According to HSE06, the Ni_Y defect in rhombohedral YOF (remark: a further charge may be stable; the carriers may be the host's own; a charge may not be stable; this method missed its lab check) has a most positive stable charge state of 3 e.

According to r²SCAN with HSE06 band edges, the Nb_Al defect in ordered In0.25Al0.75P (P-43m) (atomically ordered alloy) has a most positive stable charge state of 2 e.

At the r²SCAN with HSE06 band edges level, the Cr_Ga defect in ordered Ga0.875Al0.125As (F-43m) (chemically ordered alloy, 4a site, 4 As neighbors, mean bond length 2.46 Å) (remark: this method missed its lab check) shows a most positive stable charge state of 1 e and a lowest stable charge state of -1 e.

At the HSE06 level, the Li_Zn defect in ordered inverse spinel Zn2SnO4 (P4_122) (Wyckoff 4a site, 6-fold coordinated by O, mean neighbour distance 2.12 Å) (remark: not checked against measurements) shows a most positive stable charge state of 1 e and a lowest stable charge state of -1 e.